DFT results

ThHgF₆ (P6̄m2) by r2SCAN → ΔEf -3.3 eV per atom
LaAuSn (P-62m), no spin by r2SCAN → ΔEf -0.8 eV per atom
NaB₂AsO₆ (C2/c) by r2SCAN → ΔEf -2.0 eV per atom
CdTl₃SbO₅ (P1̄) by r²SCAN+rVV10 → ΔEf -1.2 eV per atom
Ag₂SeCl₆ (R3̄) by rev-vdW-DF2 → ΔEf -0.5 eV per atom
IrOsTaSi (P6₃mc) by r2SCAN → ΔEf -0.5 eV per atom
RbGeBO₄ (P31c) by PBE → ΔEf -1.9 eV per atom
Sr2MgAs2 (Cmc21) by r²SCAN+rVV10 → ΔEf -1.3 eV per atom
magnesium bismuthide (R32) by PBE → ΔEf -0.2 eV per atom [measured: Mg3Bi2 (P-3m1): formation enthalpy = -126.8 kJ/mol]
MnPdZnAl (F-43m) by r2SCAN → ΔEf -0.4 eV per atom
SrGe₂Br₆ (R3) by vdW-DF-cx → ΔEf -1.1 eV per atom
Al₄Os₃Ge₂ (P4/mmm) by r2SCAN → ΔEf -0.3 eV per atom
Co₃HfB (Pm3̄m), without spin polarization by r2SCAN → ΔEf -0.3 eV per atom
Co₂Cu₅O₇ (C2/m) by r²SCAN+U → ΔEf -0.9 eV per atom
PbTlBr₃ (Cmcm) by r²SCAN+rVV10 → ΔEf -1.0 eV per atom
TiHfSr₂O₆ (C2/m) by r²SCANh → ΔEf -3.6 eV per atom